Nb6SnS8 (P-3, #147), neutral point defect V_S (6-fold site), supercell size: 30 atoms, reference: pure elements
functional: GGA-PBEsol
E_f: 3.3 eV

Ga2Se3 (C2/m, #12), neutral point defect V_Se (site 3 of 3), supercell of 30 atoms, under gallium-rich conditions
functional: r2SCAN+D3(BJ)
E_f: 0.5 eV

BaSr2S3 (P-3m1), neutral Ba vacancy, 24-atom cell, from the pure elements
functional: r²SCAN
E_f: 8.0 eV

KAlS2 (C2, #5), neutral point defect V_K, supercell size: 32 atoms, reference: pure elements
functional: HSE
remark: doubtful: it includes the strain energy of another functional's geometry
E_f: 4.3 eV

ordered AlAs0.5Sb0.5 (P3m1, #156), neutral point defect V_As (site 1 of 2), supercell size: 32 atoms, reference: pure elements
functional: r2SCAN+D3(BJ)-ATM
E_f: 4.2 eV

ordered PtSe1.5Te0.5 (P3m1, #156), neutral point defect Se_Pt (site 3 of 4), supercell size: 36 atoms, reference: pure elements
functional: r²SCAN
remark: doubtful: it includes the strain energy of another functional's geometry
E_f: 2.0 eV

In2Ga3AsSb4 (Cm, #8), neutral point defect Sb_Ga (site 2 of 3), supercell size: 30 atoms, reference: pure elements
functional: DFT-LDA
remark: doubtful: it includes the strain energy of another functional's geometry
E_f: 1.4 eV

ScTiCu4Al2 (P4/mmm, #123), neutral point defect Cu_Al (8-fold site), supercell size: 32 atoms, reference: pure elements
functional: PET-OMAD-S (machine-learned potential)
E_f: 0.9 eV

La2Pd4InSi3 (P-4m2), neutral H interstitial, 30-atom cell, from the pure elements
functional: HSE
remark: doubtful: it includes the strain energy of another functional's geometry
E_f: 0.2 eV

Zr2MoN3 (C2/m, #12), neutral point defect V_N (site 2 of 4), supercell size: 36 atoms, reference: pure elements
functional: HSE
remark: doubtful: it includes the strain energy of another functional's geometry
E_f: 2.6 eV

InGa3TeSe3 (P1), neutral Ga vacancy (site 1 of 6), 32-atom cell, from the pure elements
functional: rVV10
remark: doubtful
E_f: 1.8 eV

K2BaCuN6O12 (Fmmm, #69), neutral point defect V_N (site 2 of 3), supercell size: 44 atoms, reference: pure elements
functional: r²SCAN
E_f: 1.1 eV

BaSrPdAl (R3m, #160), neutral point defect V_Pd, supercell size: 28 atoms, reference: pure elements
functional: GGA-PBEsol
E_f: 2.2 eV

Zr3IrN (Cmcm, #63), neutral point defect V_Ir, supercell size: 30 atoms, reference: pure elements
functional: HSE
remark: doubtful: it includes the strain energy of another functional's geometry
E_f: 3.4 eV

Zr6NbMoC8 (C2/m), neutral Nb-on-Zr antisite (site 3 of 3), 48-atom cell, from the pure elements
functional: r2SCAN+SOC
remark: doubtful: it includes the strain energy of another functional's geometry
E_f: 0.7 eV

InCdGaF6 (P312, #149), neutral point defect V_F, supercell size: 27 atoms, reference: pure elements
functional: r²SCAN
E_f: 5.2 eV

Ta3Ti2VC6 (P-1, #2), neutral point defect H_i, supercell size: 24 atoms, reference: pure elements
functional: MACE-MPA-0 (machine-learned potential)
E_f: 0.9 eV

BiAs3 (R-3m), neutral As vacancy, 32-atom cell, As-rich
functional: GGA-PBEsol
E_f: 1.0 eV

HfZrCN (P4mm, #99), neutral point defect V_C (next to 5 Hf and 1 Zr), supercell size: 48 atoms, reference: pure elements
functional: GGA-PBEsol
E_f: 1.7 eV

Pb7S5Se2 (P-1, #2), neutral point defect Pb_i, supercell size: 28 atoms, reference: pure elements
functional: PET-OMat-S (machine-learned potential)
E_f: 2.4 eV

ordered Ba0.8Sr0.2Te (R-3m, #166), neutral point defect Sr_Ba (site 2 of 2), supercell size: 30 atoms, reference: pure elements
functional: GGA-PBEsol
E_f: 0.2 eV

MgInBr3 (Pnma, #62), neutral point defect V_Mg, supercell size: 40 atoms, reference: pure elements
functional: HSE
remark: doubtful: it includes the strain energy of another functional's geometry
E_f: 3.4 eV

Zr7In (Fm-3m, #225), neutral point defect V_Zr (next to 12 Zr), supercell of 32 atoms, under indium-rich conditions
functional: r²SCAN
E_f: 1.9 eV

VMnFeCo (F-43m, #216), neutral point defect Co_V, supercell size: 32 atoms, reference: pure elements
functional: r²SCAN
remark: doubtful
E_f: -0.2 eV

Hf4ZrS9Se (P3m1, #156), neutral point defect V_Hf (site 2 of 4), supercell size: 60 atoms, reference: pure elements
functional: HSE06+D3(BJ)
remark: doubtful: it includes the strain energy of another functional's geometry
E_f: 7.0 eV

Y8Te (P-62m, #189), neutral point defect V_Y (13-fold site), supercell of 27 atoms, under yttrium-rich conditions
functional: GGA-PBEsol
E_f: 2.0 eV

Hf2TiZrO8 (I-4, #82), neutral point defect Zr_Hf (8-fold site), supercell size: 48 atoms, reference: pure elements
functional: AM05
remark: doubtful: it includes the strain energy of another functional's geometry
E_f: 0.3 eV

Sr2Zn3InAl4 (P-4m2, #115), neutral point defect In_Al (site 2 of 3), supercell size: 30 atoms, reference: pure elements
functional: PET-OMat-S (machine-learned potential)
E_f: 0.0 eV

Heusler VRu2Ga, neutral point defect Ru_Ga, supercell size: 32 atoms, reference: pure elements
functional: HSE
remark: doubtful: it includes the strain energy of another functional's geometry
E_f: 3.8 eV

Ba3Mn2CoO9 (R3m, #160), neutral point defect V_Ba (site 2 of 3), supercell size: 30 atoms, reference: pure elements
functional: vdW-DF-C09
remark: doubtful: it includes the strain energy of another functional's geometry
E_f: 8.7 eV

TaNb2WCo8 (P3m1, #156), neutral point defect V_Co (site 2 of 4), supercell size: 36 atoms, reference: pure elements
functional: GGA-PBEsol
remark: doubtful: the cells may be in different spin or electronic states, so their differences needn't come from the stated change
E_f: 2.3 eV

IrNiCu2Al4 (Cmm2, #35), neutral point defect Cu_Al (site 2 of 3), supercell size: 32 atoms, reference: pure elements
functional: r2SCAN+rVV10
E_f: 0.3 eV